Relaxed structures from a DFT study of interstitial H near the interface of SiO2 on GaN(1-100)

They can include metastable forms and reference structures, such as a clean host or a free molecule. Learned potentials proposed many of the starting structures, and made any amorphous part.

A periodic cell (Ga80H5N80O70Si35, net moment 1 μB), relaxed in r2SCAN:
270
Lattice="12.7344 0 0 0 10.3688 0 -0.7418 0.9081 25.2844" pbc="T T T"
N 10.898 4.721 0.407
Ga 10.908 2.748 0.594
N 4.578 4.854 0.626
Ga 1.396 8.055 0.609
N 10.855 9.906 0.641
N 1.469 10.044 0.593
Ga 1.408 2.807 0.682
N 7.718 4.626 0.696
N 1.4 4.76 0.665
Ga 7.742 8.029 0.692
Ga 10.935 7.952 0.652
Ga 4.598 2.895 0.802
Ga 4.554 8.074 0.806
N 4.627 10.028 0.824
Ga 7.737 2.712 0.944
N 7.702 9.998 0.9
Ga 12.524 0.25 1.494
Ga 9.343 5.376 1.548
Ga 12.486 5.436 1.47
N 12.515 2.2 1.568
Ga 2.971 5.49 1.595
N 9.345 7.324 1.623
N 12.551 7.388 1.585
Ga 9.351 0.224 1.724
Ga 2.99 0.293 1.692
N 2.985 2.244 1.679
N 9.409 2.169 1.724
Ga 6.174 5.438 1.657
N 2.924 7.432 1.671
N 6.164 7.381 1.682
Ga 6.153 0.278 1.837
N 6.116 2.218 1.831
N 12.506 4.793 3.346
Ga 12.512 2.831 3.413
N 2.974 4.817 3.433
N 9.349 4.782 3.418
Ga 12.533 8.015 3.424
N 12.529 9.979 3.37
Ga 9.373 2.83 3.522
Ga 2.969 2.862 3.502
N 6.155 4.809 3.494
Ga 2.943 8.032 3.503
Ga 6.161 8.007 3.523
Ga 9.351 7.979 3.464
N 9.352 9.936 3.523
N 2.968 9.989 3.497
Ga 6.151 2.86 3.608
N 6.151 9.956 3.609
Ga 1.353 5.435 4.338
Ga 10.947 5.426 4.345
Ga 10.965 0.229 4.378
Ga 1.353 0.255 4.369
N 1.358 2.211 4.377
N 7.777 2.193 4.449
N 10.964 2.186 4.409
Ga 4.548 5.449 4.402
Ga 7.77 5.428 4.393
N 1.357 7.386 4.412
N 4.542 7.394 4.423
N 7.764 7.372 4.42
N 10.957 7.375 4.386
Ga 7.771 0.234 4.454
Ga 4.541 0.253 4.457
N 4.538 2.208 4.457
Ga 1.362 2.839 6.215
Ga 10.939 2.833 6.234
N 1.364 4.794 6.193
N 4.56 4.798 6.242
N 7.759 4.788 6.239
N 10.934 4.788 6.201
Ga 1.37 8.02 6.249
Ga 10.953 8.012 6.229
N 1.367 9.976 6.212
N 10.949 9.965 6.222
Ga 4.552 2.845 6.273
Ga 7.765 2.835 6.272
Ga 4.547 8.02 6.266
Ga 7.756 8.012 6.257
N 4.546 9.97 6.275
N 7.758 9.964 6.277
N 2.949 2.196 7.147
Ga 2.951 5.435 7.136
Ga 12.516 5.429 7.141
N 6.161 2.198 7.17
N 9.356 2.194 7.187
N 12.518 2.192 7.157
Ga 6.162 5.43 7.158
Ga 9.355 5.423 7.153
N -0.203 7.38 7.201
N 2.953 7.386 7.203
N 6.148 7.379 7.172
N 9.364 7.374 7.159
Ga -0.208 10.606 7.152
Ga 2.947 10.61 7.159
Ga 6.15 10.609 7.163
Ga 9.361 10.607 7.155
Ga -0.228 2.837 8.975
Ga 2.96 2.835 8.963
Ga 6.162 2.841 8.995
Ga 9.335 2.833 9.019
N -0.225 4.792 8.996
N 2.955 4.792 8.979
N 6.164 4.794 9.011
N 9.349 4.783 9.009
Ga -0.184 8.016 9.048
Ga 6.14 8.015 9.008
Ga 9.364 8.016 8.985
N -0.21 9.965 8.992
N 2.956 9.969 8.994
N 6.143 9.965 8.99
N 9.347 9.971 8.993
Ga 2.957 8.023 9.055
N 1.364 2.175 9.863
N 4.561 2.183 9.875
N 10.931 2.2 9.948
Ga 4.551 5.441 9.889
Ga 7.764 5.41 9.943
Ga 10.925 5.413 9.941
Ga 1.372 5.46 9.891
N 7.763 7.36 9.874
Ga 1.377 10.578 9.925
Ga 4.55 10.591 9.908
Ga 7.733 10.624 9.877
Ga 10.939 10.609 9.899
N 7.737 2.212 9.965
N 4.548 7.389 9.994
N 10.948 7.364 9.958
N 1.396 7.4 10.081
Ga 1.375 2.872 11.621
Ga 4.555 2.841 11.665
N 1.355 4.835 11.72
N 4.547 4.799 11.713
Ga 7.768 8.038 11.653
N 4.533 9.962 11.738
N 7.715 9.982 11.684
N 10.937 9.962 11.727
Ga 7.704 2.837 11.817
Ga 10.915 2.838 11.769
N 7.787 4.781 11.821
N 10.903 4.787 11.836
Ga 10.939 8.016 11.766
N 1.386 9.941 11.764
Ga 4.573 8.024 11.853
Ga 1.426 8.015 12.002
N 2.94 2.231 12.53
N -0.176 2.157 12.634
N 6.25 7.341 12.636
Ga 9.312 10.588 12.597
N 6.081 2.147 12.747
N 9.327 2.152 12.658
Ga -0.226 5.423 12.65
Ga 2.981 5.425 12.671
Ga 6.145 5.389 12.662
N 9.32 7.43 12.672
Ga -0.21 10.521 12.673
Ga 6.132 10.548 12.679
Ga 2.965 10.604 12.718
Ga 9.331 5.453 12.833
N -0.247 7.339 12.92
N 3.114 7.364 13.154
H 9.357 2.427 13.642
Si 2.872 2.83 14.163
O 2.658 4.427 14.181
O 5.965 4.433 14.206
O 6.102 9.549 14.214
O 9.17 9.793 14.206
H 2.904 10.306 14.204
Si 0.054 2.645 14.259
Si 5.754 2.858 14.339
O 0.054 4.351 14.327
Si 6.381 7.976 14.28
Si 9.222 8.198 14.274
O -0.232 9.637 14.286
Si 12.148 8.092 14.525
H 0.992 4.607 14.583
O 9.586 5.027 14.605
O 1.507 2.213 14.818
O 4.255 2.422 14.846
Si 3.65 7.488 14.916
O 7.841 7.606 14.914
O 5.23 7.096 14.999
O 10.609 7.775 14.97
O 11.576 2.018 15.079
O 6.642 2.157 15.457
O 3.676 8.926 15.707
O 0.175 7.37 15.754
O 2.874 6.435 15.873
Si 9.385 4.751 16.181
O 7.924 4.145 16.456
Si 11.372 2.351 16.657
O 10.432 3.628 16.707
Si 7.292 2.721 16.817
O 8.301 1.516 17.106
O 0.087 2.727 17.248
O 9.574 5.939 17.254
Si 3.907 9.183 17.308
Si 0.109 7.598 17.378
O 10.803 1.077 17.458
Si 2.803 6.428 17.509
O 0.422 9.176 17.555
O 2.809 10.319 17.681
O 1.251 6.592 17.941
O 3.639 7.728 17.99
O 5.303 9.646 18.008
O 6.362 2.98 18.093
Si 9.362 1.103 18.212
O 3.43 5.106 18.183
O 11.488 7.309 18.183
Si 1.443 9.997 18.491
Si 10.119 6.572 18.635
Si 0.45 2.514 18.818
O 9.008 10.048 18.797
O 0.805 0.97 19.076
O 1.662 3.466 19.148
O 8.951 7.544 19.166
O 9.387 2.257 19.349
O 4.176 2.804 19.351
Si 3.13 4.021 19.36
Si 5.762 2.573 19.529
Si 5.634 9.861 19.612
O 11.932 2.962 19.709
O 1.822 9.001 19.678
O 6.061 1.03 19.849
O 10.445 5.618 19.926
Si 8.553 8.932 19.861
O 6.938 8.992 20.066
Si 10.598 2.414 20.424
O 4.304 9.567 20.512
O 6.382 3.44 20.752
O 3.178 4.654 20.833
Si 2.913 8.768 20.831
O 10.921 0.929 20.937
O 3.304 7.22 20.875
O 8.177 5.339 21.149
O 5.497 5.858 21.221
O 9.425 9.142 21.222
Si 9.779 5.102 21.325
O 10.117 3.52 21.487
Si 6.7 4.811 21.547
Si 3.898 5.899 21.53
O 12.065 8.999 21.772
Si 10.73 9.938 21.795
O 2.07 9.139 22.146
O 10.362 5.795 22.7
Si 0.589 9.296 22.793
O 3.487 5.824 23.102
O 0.333 10.886 23.102
O 6.703 4.692 23.166
O 10.547 10.463 23.302
O 2.64 0.906 23.837
O 8.219 11.06 23.817
O 8.275 6.616 23.93
O 5.436 11.092 23.881
Si 9.881 6.488 24.1
O 5.636 6.835 24.122
O 0.55 8.437 24.155
Si 9.75 1.058 24.287
Si 1.105 1.301 24.257
Si 6.904 5.869 24.253
O 10.091 2.624 24.359
O 0.793 2.865 24.359
Si 4.045 6.645 24.37
O 10.435 7.954 24.359
Si 6.869 1.187 24.543
Si 4.039 1.319 24.5
O 4.082 2.916 24.54
O 3.484 8.126 24.515
H 7.049 8.742 24.468
O 6.963 2.76 24.661
H 0.69 6.01 24.984

A periodic cell (Ga80H5N80O70Si35, charge -1), relaxed in r2SCAN:
270
Lattice="12.7344 0 0 0 10.3688 0 -0.7418 0.9081 25.2844" pbc="T T T"
N 10.891 4.735 0.39
Ga 10.903 2.762 0.58
N 4.579 4.87 0.644
Ga 10.931 7.966 0.634
Ga 1.39 8.072 0.612
N 10.849 9.922 0.636
N 1.466 10.062 0.587
Ga 1.403 2.824 0.675
N 7.71 4.644 0.684
N 1.397 4.777 0.657
Ga 7.729 8.046 0.669
Ga 4.594 2.912 0.8
Ga 4.549 8.09 0.799
N 4.625 10.045 0.812
Ga 7.729 2.73 0.929
N 7.697 10.014 0.883
Ga 12.519 0.267 1.488
Ga 9.335 5.393 1.531
Ga 12.479 5.451 1.458
N 12.509 2.217 1.556
Ga 2.965 5.508 1.598
N 9.332 7.341 1.591
N 12.542 7.404 1.572
Ga 9.341 0.243 1.711
Ga 2.988 0.31 1.685
N 9.401 2.187 1.706
N 2.981 2.261 1.669
Ga 6.173 5.456 1.661
N 6.16 7.399 1.669
N 2.921 7.45 1.663
Ga 6.15 0.295 1.827
N 6.114 2.234 1.821
N 12.494 4.81 3.329
Ga 12.503 2.848 3.404
N 2.965 4.833 3.425
N 9.332 4.8 3.395
Ga 9.329 7.998 3.436
Ga 12.52 8.031 3.411
N 12.521 9.996 3.357
Ga 9.359 2.849 3.508
Ga 2.962 2.878 3.496
N 6.146 4.825 3.486
Ga 2.939 8.05 3.496
Ga 6.152 8.026 3.512
N 2.964 10.007 3.484
N 9.335 9.955 3.504
Ga 6.144 2.877 3.602
N 6.143 9.975 3.593
Ga 10.929 5.442 4.326
Ga 1.343 5.452 4.33
N 10.93 7.39 4.337
Ga 10.949 0.249 4.36
Ga 1.348 0.271 4.36
Ga 7.759 0.252 4.449
N 1.35 2.227 4.358
N 4.532 2.225 4.444
N 7.767 2.211 4.437
N 10.95 2.204 4.385
Ga 7.758 5.447 4.388
Ga 4.54 5.466 4.4
N 1.349 7.402 4.382
N 4.54 7.41 4.404
N 7.753 7.391 4.403
Ga 4.537 0.272 4.453
Ga 10.919 2.848 6.22
Ga 1.355 2.854 6.206
N 1.351 4.808 6.17
N 4.55 4.812 6.226
N 7.739 4.805 6.219
N 10.904 4.8 6.166
Ga 1.362 8.03 6.229
Ga 10.911 8.029 6.18
N 1.364 9.989 6.19
N 10.924 9.984 6.19
Ga 4.543 2.861 6.271
Ga 7.747 2.852 6.27
Ga 4.545 8.036 6.257
Ga 7.735 8.031 6.253
N 4.544 9.987 6.259
N 7.739 9.983 6.264
Ga 12.512 0.256 7.118
N 2.94 2.207 7.129
N 12.502 2.206 7.115
Ga 2.94 5.45 7.132
Ga 9.333 5.44 7.144
Ga 12.49 5.44 7.111
N 9.339 7.391 7.135
N 12.483 7.386 7.085
Ga 9.345 10.623 7.148
N 6.147 2.214 7.165
N 9.338 2.21 7.168
Ga 6.146 5.448 7.161
N 2.957 7.398 7.156
N 6.139 7.399 7.17
Ga 2.944 10.619 7.158
Ga 6.137 10.624 7.175
N 12.469 4.782 8.935
Ga -0.25 8.029 8.924
N -0.23 9.98 8.93
Ga -0.245 2.838 8.95
Ga 2.951 2.845 8.962
Ga 6.139 2.857 9.007
Ga 9.315 2.85 9.016
N 2.946 4.798 8.952
N 6.145 4.809 8.994
N 9.313 4.798 8.979
Ga 2.955 8.016 9.039
Ga 6.122 8.032 9.037
Ga 9.335 8.028 8.98
N 2.966 9.971 8.974
N 6.136 9.986 8.994
N 9.329 9.986 8.972
N 1.35 2.164 9.814
N 1.296 7.383 9.79
N 4.544 2.191 9.883
N 10.912 2.205 9.909
Ga 10.903 5.419 9.918
Ga 1.329 5.455 9.856
Ga 4.532 5.473 9.898
N 7.75 7.379 9.888
N 10.926 7.37 9.889
Ga 1.367 10.568 9.893
Ga 4.538 10.587 9.945
Ga 7.727 10.639 9.889
Ga 10.94 10.616 9.872
N 7.719 2.229 9.96
Ga 7.738 5.425 9.95
N 4.554 7.42 10.014
Ga 1.333 2.858 11.591
Ga 4.519 2.905 11.672
Ga 10.925 2.851 11.745
N 1.297 4.778 11.655
N 4.514 4.849 11.704
Ga 1.529 7.876 11.75
Ga 7.797 8.048 11.692
Ga 10.999 8 11.716
N 1.4 9.902 11.69
N 7.733 10.002 11.691
N 10.964 9.951 11.67
Ga 7.687 2.866 11.828
N 7.744 4.805 11.813
N 10.862 4.794 11.767
N 4.547 9.969 11.777
Ga 4.545 8.019 12.015
N 2.911 2.252 12.517
Ga 2.888 5.78 12.515
N -0.192 2.109 12.588
N 9.323 2.164 12.623
N 9.39 7.44 12.645
Ga -0.172 10.491 12.637
Ga 9.36 10.601 12.559
Ga -0.236 5.371 12.678
Ga 6.098 5.448 12.687
N 6.345 7.377 12.747
Ga 2.93 10.564 12.719
Ga 6.145 10.564 12.706
N 6.058 2.179 12.758
Ga 9.324 5.461 12.803
N -0.232 7.309 12.812
H 9.376 2.433 13.608
N 3.653 7.23 13.555
Si 2.824 2.864 14.12
O 2.735 4.53 14.103
Si -0.028 2.753 14.198
O -0.259 4.334 14.2
O 5.936 4.472 14.227
Si 9.413 8.222 14.244
O -0.118 9.591 14.233
O 9.395 9.819 14.173
H 2.886 10.301 14.222
Si 5.719 2.898 14.345
O 6.247 9.603 14.259
Si 6.584 8.036 14.389
Si 12.301 8.032 14.424
O 9.373 4.986 14.581
O 1.454 2.354 14.787
O 4.2 2.504 14.85
H 2.906 5.024 14.947
O 10.773 7.725 14.937
O 11.622 1.91 15.049
O 8.069 7.702 14.961
Si 4.067 7.369 15.165
O 5.668 7.21 15.426
O 6.572 2.182 15.486
O 0.363 7.309 15.652
O 3.793 8.818 15.893
O 3.31 6.194 16.064
Si 9.305 4.695 16.157
Si 11.341 2.287 16.587
O 10.342 3.524 16.591
O 7.855 4.128 16.593
Si 7.224 2.685 16.866
O 8.237 1.474 17.126
O 9.594 5.872 17.227
O 0 2.722 17.276
Si 0.239 7.477 17.273
O 10.763 1.019 17.412
O 0.529 9.051 17.532
Si 3.985 9.12 17.463
Si 2.972 6.324 17.665
O 2.882 10.262 17.81
O 1.378 6.479 17.874
O 11.611 7.148 18.07
O 5.379 9.602 18.142
Si 9.349 1.106 18.197
O 6.275 2.843 18.155
O 3.711 7.669 18.178
O 3.546 5.031 18.432
Si 1.463 9.915 18.511
Si 10.195 6.534 18.561
Si 0.429 2.441 18.805
O 8.973 10.107 18.894
O 0.736 0.876 19.022
O 1.715 3.317 19.098
O 9.09 7.59 19.081
O 9.438 2.303 19.291
Si 3.129 3.889 19.508
Si 5.786 2.467 19.638
O 4.19 2.688 19.588
O 1.818 8.96 19.744
Si 5.696 9.769 19.741
O 11.995 2.923 19.797
O 10.454 5.614 19.902
Si 8.612 8.896 19.874
O 6.108 0.939 20.02
O 7.003 8.881 20.151
Si 10.599 2.421 20.419
O 4.353 9.428 20.612
O 6.473 3.375 20.797
O 3.219 7.117 20.937
Si 2.917 8.69 20.879
O 10.855 0.928 20.956
O 3.044 4.529 20.982
O 8.152 5.379 21.116
O 5.411 5.729 21.229
O 9.474 9.069 21.248
Si 9.757 5.117 21.289
O 10.083 3.534 21.465
Si 6.702 4.786 21.545
Si 3.819 5.795 21.588
O 12.09 9.012 21.772
Si 10.739 9.928 21.806
O 2.095 9.118 22.192
O 10.33 5.805 22.677
Si 0.605 9.3 22.801
O 0.342 10.893 23.097
O 6.747 4.708 23.166
O 3.452 5.777 23.171
O 10.557 10.454 23.318
O 2.64 0.933 23.829
O 8.222 11.073 23.805
O 8.266 6.665 23.936
O 5.433 11.112 23.866
Si 9.873 6.504 24.081
O 5.622 6.835 24.096
Si 6.906 5.893 24.245
O 0.541 8.445 24.165
Si 9.753 1.066 24.279
Si 1.104 1.319 24.252
O 10.096 2.632 24.346
O 10.446 7.961 24.346
O 0.785 2.881 24.351
Si 4.038 6.647 24.387
H 7.004 8.769 24.443
Si 6.868 1.201 24.528
Si 4.039 1.34 24.491
O 4.087 2.937 24.535
O 3.483 8.131 24.514
O 6.962 2.773 24.648
H 0.692 6.029 24.978

A periodic cell (Ga80H5N80O70Si35, charge -1), relaxed in r2SCAN:
270
Lattice="12.7344 0 0 0 10.3688 0 -0.7418 0.9081 25.2844" pbc="T T T"
N 10.898 4.721 0.399
Ga 10.909 2.747 0.594
N 4.582 4.855 0.624
Ga 1.396 8.054 0.614
N 10.853 9.906 0.638
N 1.471 10.044 0.588
Ga 1.409 2.807 0.681
N 7.719 4.626 0.691
N 1.401 4.759 0.66
Ga 7.742 8.029 0.692
Ga 10.935 7.951 0.654
Ga 4.599 2.895 0.804
Ga 4.554 8.074 0.809
N 4.629 10.029 0.819
Ga 7.738 2.713 0.946
N 7.703 9.999 0.895
Ga 12.526 0.249 1.497
Ga 12.488 5.434 1.473
N 12.516 2.199 1.563
Ga 9.345 5.376 1.551
Ga 2.971 5.489 1.599
N 9.344 7.324 1.617
N 12.551 7.387 1.58
Ga 9.351 0.224 1.727
Ga 2.991 0.293 1.694
N 2.986 2.244 1.675
N 9.411 2.168 1.721
Ga 6.175 5.438 1.662
N 2.925 7.431 1.668
N 6.165 7.381 1.679
Ga 6.154 0.278 1.839
N 6.118 2.218 1.829
N 12.506 4.79 3.341
Ga 12.513 2.829 3.414
N 2.975 4.814 3.43
N 9.349 4.779 3.414
Ga 12.532 8.012 3.425
N 12.53 9.975 3.365
Ga 9.374 2.828 3.524
Ga 2.969 2.86 3.504
N 6.156 4.806 3.492
Ga 2.944 8.029 3.505
Ga 6.161 8.005 3.525
Ga 9.35 7.976 3.464
N 9.352 9.933 3.52
N 2.969 9.986 3.494
Ga 6.152 2.858 3.611
N 6.151 9.953 3.605
Ga 1.353 5.43 4.341
Ga 10.947 5.421 4.346
Ga 10.966 0.225 4.38
Ga 1.354 0.251 4.371
N 1.359 2.206 4.372
N 7.777 2.189 4.446
N 10.965 2.182 4.406
Ga 4.549 5.445 4.405
Ga 7.77 5.425 4.397
N 1.357 7.382 4.408
N 4.544 7.39 4.42
N 7.765 7.368 4.417
N 10.956 7.37 4.38
Ga 4.542 0.25 4.46
Ga 7.772 0.23 4.457
N 4.539 2.204 4.454
Ga 1.362 2.833 6.216
Ga 10.939 2.828 6.236
N 1.365 4.787 6.191
N 4.56 4.792 6.241
N 7.759 4.783 6.238
N 10.934 4.782 6.198
Ga 10.951 8.006 6.228
N 1.368 9.97 6.21
N 10.948 9.96 6.22
Ga 4.553 2.84 6.275
Ga 7.765 2.83 6.274
Ga 1.37 8.014 6.25
Ga 4.548 8.015 6.268
Ga 7.756 8.007 6.259
N 4.548 9.965 6.273
N 7.757 9.958 6.277
N 2.949 2.188 7.146
Ga 2.952 5.429 7.139
Ga 12.516 5.423 7.142
N 6.161 2.192 7.171
N 9.356 2.188 7.186
N 12.519 2.186 7.154
Ga 6.161 5.424 7.161
Ga 9.355 5.417 7.155
N -0.206 7.373 7.194
N 2.954 7.379 7.2
N 6.149 7.373 7.172
N 9.362 7.368 7.158
Ga -0.208 10.6 7.152
Ga 2.948 10.603 7.161
Ga 6.15 10.603 7.166
Ga 9.361 10.601 7.157
Ga -0.229 2.83 8.975
Ga 2.96 2.828 8.963
Ga 6.162 2.836 8.998
Ga 9.335 2.827 9.021
N -0.226 4.784 8.995
N 2.957 4.783 8.98
N 6.164 4.787 9.013
N 9.347 4.776 9.01
Ga -0.186 8.008 9.043
Ga 6.139 8.007 9.011
Ga 9.362 8.009 8.987
N -0.211 9.958 8.991
N 2.957 9.961 8.995
N 6.144 9.958 8.993
N 9.346 9.964 8.995
Ga 2.957 8.014 9.057
N 1.364 2.165 9.861
N 4.561 2.174 9.878
N 10.93 2.193 9.948
Ga 4.55 5.435 9.894
Ga 7.763 5.403 9.946
Ga 10.924 5.407 9.942
Ga 1.371 5.454 9.89
N 7.762 7.353 9.88
Ga 1.377 10.569 9.925
Ga 4.55 10.582 9.911
Ga 7.733 10.618 9.88
Ga 10.939 10.602 9.899
N 7.736 2.205 9.969
N 4.55 7.382 10
N 10.947 7.357 9.958
N 1.393 7.392 10.072
Ga 1.373 2.864 11.618
Ga 4.556 2.836 11.665
N 1.354 4.826 11.72
N 4.547 4.792 11.72
Ga 7.767 8.03 11.659
N 4.536 9.956 11.744
N 7.715 9.976 11.69
N 10.936 9.955 11.729
Ga 7.703 2.833 11.819
Ga 10.915 2.833 11.768
N 7.786 4.777 11.829
N 10.901 4.782 11.841
Ga 10.94 8.009 11.765
N 1.387 9.935 11.766
Ga 4.568 8.015 11.863
Ga 1.433 8.004 11.996
N 2.94 2.225 12.533
N -0.178 2.147 12.637
Ga -0.225 5.418 12.649
Ga 9.313 10.583 12.597
N 9.327 2.147 12.661
Ga 2.977 5.43 12.671
Ga 6.144 5.384 12.666
N 6.253 7.336 12.653
N 9.322 7.427 12.681
Ga -0.21 10.511 12.673
Ga 6.132 10.542 12.684
Ga 2.965 10.595 12.718
N 6.08 2.141 12.757
Ga 9.333 5.449 12.835
N -0.25 7.334 12.926
N 3.136 7.356 13.191
H 9.357 2.424 13.644
Si 2.867 2.824 14.162
O 2.646 4.421 14.185
O 5.964 4.431 14.217
O 6.109 9.548 14.226
O 9.181 9.793 14.213
H 2.91 10.307 14.208
Si 0.054 2.641 14.256
Si 5.749 2.855 14.342
O 0.062 4.343 14.331
Si 6.392 7.975 14.292
Si 9.23 8.198 14.278
O -0.233 9.634 14.294
Si 12.151 8.086 14.525
H 1.017 4.589 14.555
O 9.584 5.019 14.616
O 1.505 2.204 14.822
O 4.25 2.425 14.855
Si 3.67 7.477 14.933
O 7.853 7.61 14.93
O 5.254 7.101 15.04
O 10.613 7.773 14.985
O 11.575 2.021 15.085
O 6.633 2.156 15.469
O 3.677 8.919 15.727
O 0.182 7.368 15.759
O 2.898 6.424 15.898
Si 9.385 4.747 16.188
O 7.925 4.141 16.476
Si 11.373 2.352 16.659
O 10.433 3.628 16.726
Si 7.287 2.717 16.823
O 8.294 1.51 17.115
O 0.087 2.721 17.258
O 9.571 5.938 17.261
Si 3.911 9.179 17.32
Si 0.115 7.594 17.378
O 10.803 1.077 17.462
Si 2.812 6.427 17.527
O 0.424 9.173 17.565
O 2.816 10.317 17.7
O 1.258 6.592 17.952
O 3.643 7.729 18.015
O 5.309 9.644 18.02
O 6.356 2.973 18.102
Si 9.363 1.103 18.215
O 3.437 5.107 18.211
O 11.494 7.302 18.187
Si 1.445 9.992 18.5
Si 10.123 6.57 18.637
Si 0.45 2.508 18.825
O 9.012 10.049 18.806
O 0.804 0.964 19.088
O 1.666 3.457 19.154
O 8.958 7.545 19.172
O 9.389 2.257 19.352
O 4.178 2.8 19.373
Si 3.13 4.016 19.377
Si 5.764 2.567 19.54
Si 5.638 9.855 19.623
O 11.936 2.961 19.721
O 1.822 8.997 19.689
O 6.063 1.024 19.863
O 10.447 5.614 19.927
Si 8.559 8.931 19.867
O 6.944 8.988 20.075
Si 10.598 2.413 20.428
O 4.308 9.559 20.523
O 6.391 3.431 20.759
Si 2.915 8.761 20.839
O 10.92 0.926 20.937
O 3.166 4.646 20.851
O 3.305 7.213 20.88
O 8.176 5.338 21.146
O 5.492 5.845 21.218
O 9.429 9.14 21.229
Si 9.778 5.102 21.327
O 10.114 3.519 21.489
Si 3.895 5.892 21.54
Si 6.701 4.807 21.55
O 12.069 9 21.772
Si 10.733 9.938 21.801
O 2.074 9.133 22.152
O 10.363 5.797 22.696
Si 0.592 9.296 22.797
O 3.484 5.823 23.109
O 0.339 10.887 23.097
O 6.705 4.69 23.166
O 10.551 10.468 23.303
O 2.644 0.911 23.83
O 8.22 11.061 23.811
O 8.274 6.613 23.917
O 5.438 11.097 23.875
Si 9.88 6.488 24.101
O 5.636 6.832 24.109
O 0.548 8.436 24.155
Si 9.749 1.059 24.29
Si 1.108 1.303 24.258
Si 6.905 5.869 24.254
O 10.089 2.625 24.354
O 0.794 2.866 24.353
Si 4.047 6.646 24.375
O 10.429 7.958 24.352
Si 6.87 1.188 24.543
Si 4.041 1.322 24.499
O 4.084 2.919 24.537
O 3.491 8.13 24.511
H 7.044 8.744 24.466
O 6.966 2.761 24.659
H 0.692 6.011 24.981
